First-principles data

cubic Lu2Ge2O7
functional: r²SCAN
mean atoms-in-molecules (AIM) charge on Lu: 2.23 e
mean atoms-in-molecules (AIM) charge on Ge: 2.56 e
mean atoms-in-molecules (AIM) charge on O: -1.37 e

Ba3In2Ge2 (Immm, #71)
functional: r²SCAN
density of states at the Fermi level: 0.36 per eV per atom

CaRhIrAl2 (P4/nmm, #129)
functional: r²SCAN
mean atoms-in-molecules (AIM) charge on Ca: 1.44 e
mean atoms-in-molecules (AIM) charge on Rh: -1.91 e
mean atoms-in-molecules (AIM) charge on Ir: -3.25 e
mean atoms-in-molecules (AIM) charge on Al: 1.86 e

Bi6HgO4(AsO4)4 (P-1, #2)
functional: r²SCAN
mean atoms-in-molecules (AIM) charge on Bi: 2.04 e
mean atoms-in-molecules (AIM) charge on Hg: 1.18 e
mean atoms-in-molecules (AIM) charge on As: 2.80 e
mean atoms-in-molecules (AIM) charge on O: -1.23 e

Ba6AmCl2F12 (P-6)
functional: r²SCAN
size of the spin moment per americium atom with spin-orbit interaction included: 6.02 μ_B
net spin magnetisation including spin-orbit coupling: 6.87 μB per formula unit

C8H7CoN3O2S2 (P-1)
functional: r2SCAN+rVV10
Pugh's ratio B/G: 3.24
vl: 3.43 km s⁻¹
sound velocity vT (shear mode): 1.60 km s⁻¹
vm: 1.80 km s⁻¹
θ_Debye: 236 K
κ_min: 0.71 W/m-K

ScMgNiGa (F-43m, #216)
functional: r²SCAN
density of states at the Fermi level: 0.58 per eV per atom

Sr2InSn2 (P4/mnc, #128)
functional: r²SCAN
ε2^inter(3 eV): 10
ε2^inter(5 eV): 4.9

Fe7CoN2 (Fm-3m)
functional: r²SCAN
d ln M/d ln V: 0.42
bulk modulus (K): 208 GPa

La3RuBi (Pnma)
functional: r2SCAN+rVV10
La-5d N(EF) per eV per La atom: 0.67
La-4f N(EF) per eV per La atom: 0.052
Ru-4d N(EF) per eV per Ru atom: 0.15
Bi-6s N(EF) per eV per Bi atom: 0.014
Bi-6p N(EF) per eV per Bi atom: 0.14

TiOS (P21/m, #11)
functional: r2SCAN+rVV10
atomic volume: 16.4 Å3/atom

Rb4LiNp3S8 (R-3m, #166)
functional: r2SCAN+rVV10
spontaneous magnetization: 0.27 T
Fermi-level spin polarization: 100 %

Ba2SnGeTe5 (Cmc21, #36)
functional: r2SCAN+rVV10
NN Ge–Te separation: 2.60 Å
NN Sn–Te separation: 2.92 Å
NN Ba–Te separation: 3.43 Å

ScPd2 (C2/m, #12)
functional: r²SCAN
optical reflectivity R at 450 nm: 47 %
optical reflectivity R at 550 nm: 48 %
optical reflectivity R at 633 nm: 50 %
optical reflectivity R at 650 nm: 50 %

NiAg2Zn3 (Cmmm, #65)
functional: r²SCAN
ρλ along the worst axis: 8.77 ×10⁻¹⁶ Ω m²

TlNb(AsO4)2 (P-3m1, #164)
functional: r²SCAN
E_above_hull: 38 meV per atom
cohesive energy of the solid: 4.80 eV per atom
ρ: 4.68 g cm⁻³
DFT+SOC formation energy: -1.697 eV per atom